DFT results

With HSE06 hybrid DFT, we obtain for substitutional N on the O site in rutile tin dioxide (charge +1, spin 1, about Cs symmetry, nucleus: Sn with 5 O at 1.97 to 2.07 Å and 1 N at 2.14 Å, 2.14 Å from the atom with the most spin) (remark: this charge is never the stable one; the isotropic part lacks core polarization) an A(¹¹⁹Sn) principal value (smallest in magnitude) of 204 MHz, an intermediate-magnitude principal value of the ¹¹⁹Sn hyperfine tensor of 205 MHz and a largest-magnitude principal value of the ¹¹⁹Sn hyperfine tensor of 213 MHz.